First-principles data

[r2SCAN+rVV10 with HSE06 band edges] P-4m2 AlInAs2(100) [zincblende (110)] on Cmcm CaPtO3(110): band offset VBM(film) − VBM(substrate) = -0.0549 eV, band offset CBM(film) − CBM(substrate) = -1.77 eV